First-principles data

SCAN+rVV10 gives the (100) face of Ag$_{5}$Zr (C2/m) (slab thickness = 13.1 Å) a density of states within about 0.2 eV of the Fermi level of 0.521 states/eV per atom.
HSE gives CsK2YI6 (R3) a lattice constant a of 8.806 Å and a lattice constant c of 23.39 Å.